Computed values

Crystal; Symmetry; Functional; Result
Sr₂Rh₃CuBi₄; P4̄m2; r2SCAN+rVV10; "unscreened plasma energy of free electrons 4.05 eV; least unscreened plasma energy over polarisations 2.95 eV; lowest plasmon 13.66 eV; plasmonic quality −ε1/ε2 at 633 nm 0.38; sunlight absorbed by an opaque piece 43 %; daylight through a 10 nm film 45 %"
Sc₂Mn₁₇C₂; C2/m; r²SCAN; "magnetisation 0.39 T; spin polarisation at Fermi level 21 %"